First-principles data

crystal; symmetry; case; theory; remark; magnetic moment [μB per atom]; expt.
Zr3VS2Se6; P3m1; -; rev-vdW-DF2; -; 0.1; -
MnB; #141; -; DFT-r2SCAN; -; 1.1; MnB (Pnma): saturation moment per atom 0.96 μB
Co₂PtPd; #47; -; DFT-PBEsol; -; 1.1; -
CoCu3; Pm-3m; spins up-up-down-down; DFT-HSE06; -; 0.0; -
AuCu3-type UAl₃; -; uniaxial [001] strain of +2.25%; DFT-PBEsol; not the ground state; 0.6; -
TiW3C2N2; P3m1; on the lattice of CrW3C2N2; DFT-PBEsol; -; 0.0; -
Co₆NiPd; #6; Pm-ordered, unlike-pair fraction 67%; DFT-PBEsol; -; 1.4; -
CdLa₂MnO₆; #146; R3-ordered, unlike-pair fraction 43%; r2SCAN+rVV10; -; 0.3; -
Ti₂Co; #139; uniaxial [110] strain of +2.4%, laterally clamped; DFT (LDA); -; 0.0; -
RuFe₂ZnC; #123; uniaxial [001] strain of +3.6%; DFT-r2SCAN; -; 0.9; -
Cs₂KTiF₆; #225; -; vdW-DF-cx; -; 0.1; -
Ba₂VO₃H; #71; -; TM; -; 0.0; -